DFT results

According to r2SCAN+rVV10, the reaction Zn-O-H* + SiH(NMe2)3 → Zn-O-SiH(NMe2)2* + HNMe2 (next cycle's ligand exchange; following O-H* + ZnMe2 → O-ZnMe* + CH4 and then O-ZnMe* + H2O → O-Zn(OH)* + CH4; the grafted Zn is bonded to one O and one OH of the surface) on (101)-oriented alpha-cristobalite SiO₂ with a silanol number of 4.9 OH/nm2 (all single silanols) (1.63 nm² supercell) (remark: the reference surface relaxed to a lower form) has a zero-point energy correction to the transition-state energy relative to the separated reactants of 0.07 eV and a ΔE_ZPE of reaction, separated products minus separated reactants of -0.03 eV.
According to DFT-HSE06, Si on Mo's site beside a vacancy of S in free-standing monolayer 2H-MoS2 (remark: such values missed their lab check) has an E(-/2-) - E_VBM of 2.45 eV, an E_CBM - E(-/2-) of -0.23 eV and a (-1/-2) transition level referenced to vacuum of -3.93 eV.
At the rev-vdW-DF2 level, the HI adsorbate on the Ru(0001) slab with a pre-existing adlayer of 1.9 Cp rings/nm² (surface cell area 1.59 nm²) shows a smallest bond length between I of the adsorbate and Ru of the surface of 2.70 Å and a length of the I–H bond in the adsorbed state of 1.77 Å.
According to r2SCAN+rVV10, a shorted capacitor of wurtzite Al0.67Sc0.33N (0001) between Ti-ended TiN(111) electrodes (8 cation planes thick, ordered alloy with zigzag chains of the rarer cation, rock-salt TiN strained to fit the film, abrupt single-domain model, with Hf in place of all the outermost cations at its top interface, polarized away from the top interface, planes counted from the interface that the polarization points away from) (remark: not checked against measurements; the electrode is strained by up to 5.6%) has an out-of-plane polar offset Δz(cation–anion) at cation plane 7 of 0.53 Å and an out-of-plane polar offset Δz(cation–anion) at cation plane 8 of 0.56 Å.
At the PBEsol ΔSCF on HSE06 geometries level, an As atom (bonded to 1 H at 1.51 Å, 1 Al at 2.45 Å, 1 Ga at 2.53 Å and 1 In at 2.66 Å; bonded to the added H; 1.4 Å into the In0.5Ga0.5As from the interface) at a regular As-As bond with added 2 H (charge +2; 1.1 Å into the In0.5Ga0.5As from the interface) in a stack of Al₂O₃ on In₀.₅Ga₀.₅As(001) (As-term.) (remark: atoms' shifts narrowly missed their lab check; one small model of the interface; the alloy is an ordered stand-in; atoms move off their sites) shows an As 3d core-level shift relative to the mean binding energy inside defect-free In₀.₅Ga₀.₅As of 0.70 eV, an initial-state component of the As 3d binding-energy shift, referenced to the average peak position inside the pristine In₀.₅Ga₀.₅As of 0.34 eV and a core-hole screening term in the arsenic 3d photoemission shift from the mean line inside the In₀.₅Ga₀.₅As before the defect is introduced of 0.36 eV.
At the PW6B95-D3(BJ)//ωB97X-D3(BJ) level, the gas-phase protolysis Sn(CH3)4 + CH3C(O)OH → Sn(CH3C(O)O)(CH3)3 + CH4 (remark: the same calculation in ωB97M-V missed its lab check on activation energies) shows a Δ‡H at 298 K (singlet PES, referenced to separated reactants) of 100.1 kJ/mol.
At the DFT-r2SCAN level, S diffusion along the coincidence interface of Ru(0001) with Si-terminated 3C-SiC(111) (matched at 4:3 surface cells, rotated by 30°, SiC strained by 1.4% and 1.4%) (remark: this method missed its lab check; an idealized interface) shows a sum of migration energy along [21̄1̄0] and any defect formation energy of 2.17 eV, a sum of migration energy along [011̄0] and any defect formation energy of 2.17 eV, a minimum activation energy over directions, referenced to bulk diffusion of -0.82 eV and an activation energy of the triple product sδD_gb minus that of bulk diffusion (easiest direction) of -2.25 eV.
At the r2SCAN+rVV10 level, a single Zn adatom on bare TiC(100) (remark: this method missed its lab check on barriers) shows a hopping diffusion barrier E_hop along the lowest-barrier direction of 0.064 eV.
At the DFT-r2SCAN level, an In atom (with a share of the trapped electrons; neighbours O at 2.11 and 2.16 Å; nearest metal Ga at 3.18 Å; 2.97 Å from the defect) at interstitial H (charge -1; as a hydroxyl; nearest metals Ga at 2.3 Å, Zn at 2.4 Å, In at 3.0 Å, Ga at 3.1 Å and In at 3.1 Å) in amorphous indium gallium zinc oxide with an atomic ratio of In:Ga:Zn = 1:1:2 (remark: a learned potential made the glass; it may ionize in a larger cell; metals trap two of the electrons, and in HSE06 such forms are almost never as stable as charge +1) shows an increase in s-electron count within the atomic sphere relative to the same atom without the defect of 0.35.
According to PBEsol ΔSCF on r2SCAN+rVV10 geometries, a surface Ga atom (bonded to 3 O, and to F of the adsorbate; 0.1 Å below the adsorbate-free surface's top heavy atom) beside reacted hexafluorobutadiene (split into F (on Ga) and C4F5 (on Ga and O)) on bare (010)-oriented β-Ga₂O₃ surface (at a coverage of 0.73/nm²) (remark: its lab check passed, but had no case like this; the surface is metastable, as it has a lower form; its calibration, in a metal, may not carry over; other products may be lower) has a binding energy E_b of the gallium 2p3/2 level with respect to the vacuum level of the surface without adsorbates (calibrated to one measured line) of 1122.98 eV.
At the r2SCAN on r2SCAN+rVV10 geometries level, a C atom (in C2H6N; bonded to 3 H and N; one of 2 alike) of the adsorbed product of the step SiH(NMe2)3 → SiH(NMe2)2* + NMe2* on bare TiN (100) substrate (at a coverage of 0.86/nm²) (remark: the program warned about the relaxation's electronic state; the product may have lower forms; the hole is probably overscreened in this small cell) shows a final-state Bader charge of C, including the core-hole charge of -0.75 e and a number of electrons gained by the adsorbate on core-hole formation from Bader analysis, which overestimates the charge transfer of 0.53.
At the ωB97X-D3(BJ) level, the product complex of the gas-phase protolysis Ir(CH2CHCHCH2)Cp + N2H4 → Ir(CH2CHCHCH2)(NH2NH) + CpH (singlet state) shows an Ir-C bond length (bond that breaks during the reaction) of 2.18 Å, a Mayer bond index of the Ir-C bond that the reaction cleaves of 1.22, a H-N bond length (bond that breaks during the reaction) of 2.39 Å, a Mayer bond index of the H-N bond that the reaction cleaves of 0.00, an iridium–nitrogen distance for the bond that the reaction forms of 2.06 Å and a bond order (Mayer) of the Ir–N bond formed on going from reactants to products of 1.19.
According to RPBE//rev-vdW-DF2, the reaction Mo(PhEt)2* → Mo(PhEt)* + PhEt* on Mo(110) precovered with 4.6 NH per nm² (1.75 nm² cell, PhEt: ethylbenzene) (remark: the path may rise further; only an estimate, as no saddle converged; the reactant is unbound in this method, so this means little) has a reaction barrier measured from the adsorbed reactant of 1.32 eV.
At the DFT-PBEsol level, Ti₂AlC in P6₃/mmc (MAX phase, uniaxial tension along [101̄0], all other stress components relaxed) shows a true stress at 1% elongation of 2.89 GPa, a true stress at 2.5% elongation of 7.00 GPa, a true stress at 5% elongation of 13.2 GPa, a true stress at 7.5% elongation of 18.5 GPa, a true stress at 10% elongation of 22.9 GPa and a true stress at 12.5% elongation of 26.3 GPa.
At the RPBE//r2SCAN+rVV10 level, the reaction La* + BF3(g) → [1 B in La's place]* + LaF3(g) at a top La atom (originally bonded to 6 O) on bare hexagonal La2O3(0001) (1.20 nm² cell) (remark: not checked against measurements) shows an energy of reaction for the conversion of 0.59 eV.
According to transition-state theory on HSE06-D3(BJ)//r2SCAN+rVV10 with a ωB97M-V cluster correction, the reaction O-H* + InMe3 → O-InMe2* + CH4 (first ligand exchange) on 4H-SiC(0001), with one OH on each top Si atom (0.98 nm² cell) (remark: r2SCAN+rVV10 missed its lab check on barriers; on the hexagonally stacked one of this polytype's two terraces) has a base-10 log of the elementary-step rate constant, in s⁻¹, from the adsorbed initial state at 300 °C of 7.6 and a base-10 log of the elementary-step rate constant, in s⁻¹, from the adsorbed initial state at 400 °C of 8.3.
According to RPBE//r2SCAN+rVV10, the reaction O-H* + TiCl4 → O-TiCl3* + HCl (first ligand exchange) on α-Al₂O₃(11̄02) hydroxylated to 4.1 terminal OH/nm² and 4.1 bridging OH/nm² (1.22 nm² supercell) (remark: not checked against measurements; other bonds change too) has an energy of the separated products relative to the separated reactants of -0.10 eV.
At the DFT-r2SCAN level, an Al vacancy next to a H interstitial in zinc-blende AlAs (charge 0, C3v symmetry, local vibrational mode: the 2nd highest of 2, a bend or wag of H across its bond to As, 2-fold degenerate) (remark: the ground state's spin is unsure) shows a mode kinetic energy fraction on the defect H of 0.93.
According to PBEsol ΔSCF on r2SCAN+rVV10 geometries, a C atom (in C5H7O2; bonded to O and 2 C; one of 2 alike) of reacted acetylacetone (enol) (split into C5H7O2 (on Hf) and H (on O)) on clean amorphous HfO₂ surface (at a coverage of 0.84/nm²) (remark: not checked against measurements; one small patch, and a learned potential made the glass; other products may be lower; less sure, as electrons probably drifted into a level that the hole pulls down) has a ΔE_B(C 1s) relative to C bonded to O and 2 C in the free Hacac molecule, C–O 1.25 Å, C–C 1.43–1.50 Å of 0.09 eV.
At the DFT-r2SCAN level, a C interstitial in Nb₂N in P3̄1m (most stable site, C replaces N and kicks it off its lattice site, C bonded to 6 Nb, displaced N off-lattice) shows a minimum C-Nb distance of 2.18 Å and a C offset from the closest perfect-lattice N position (a vacancy) of 0.02 Å.
According to LDA on r2SCAN+rVV10 geometries, a shorted capacitor of polar (Pca21) Hf0.5Zr0.5O2 (111) between Ir(111) electrodes (6 cation planes thick, ordered alloy, fcc Ir strained to fit the film, abrupt single-domain model, polarization counted from cubic fluorite, with 1/2 N added for each outermost cation at its top interface, polarized toward the top interface) (remark: not checked against measurements) has an n-type Schottky barrier shift at the top interface with respect to the stoichiometric case of 0.03 eV.
At the HSE06-D3(BJ)//r2SCAN+rVV10 level, the reaction GaCl3(g) → GaCl2* + Cl* (dissociative adsorption; GaCl2 goes to the Sb atom and Cl to the Al atom) at two bonded surface atoms (bare Al and bare Sb) on clean AlSb(110) surface (1.61 nm² surface cell) (remark: r2SCAN+rVV10 missed its lab check on barriers; other bonds change too; the saddle may be that of another motion) shows a reverse reaction barrier of 0.23 eV.
At the DFT-HSE06 level, a Nb substitutional on Si in Si₂CN₄ in Aea2 shows a shortest Nb–N bond length, q = +1 of 1.90 Å, an off-center distance of the Nb dopant, charge state +1 of 0.16 Å, a shortest Nb–N bond length, q = 0 of 1.97 Å, an off-center distance of the Nb dopant, charge state 0 of 0.27 Å, a shortest Nb–N bond length, q = -1 of 2.04 Å and an off-center distance of the Nb dopant, charge state -1 of 0.43 Å.
At the DFT-r2SCAN level, an O vacancy (charge +1; the missing O was bonded to 3 Ga and 1 Zn; nearest metals Ga at 1.7 Å, Ga at 1.9 Å, Ga at 2.3 Å, Zn at 2.4 Å and Ga at 3.1 Å) in amorphous oxide of Ga and Zn in the atomic ratio 1:2 (remark: not checked against measurements; a learned potential made the glass; this form is never the stable one in HSE06) shows an RMS field spread σ_B of the whole In, Ga and H EPR hyperfine pattern about its center of gravity of 35.7 mT, an RMS field spread σ_B of the whole In, Ga and H EPR hyperfine pattern about its center of gravity (largest single-nucleus contribution excluded) of 16.2 mT and a spin delocalization (participation ratio, fraction of the ~160-atom cell) of 0.072.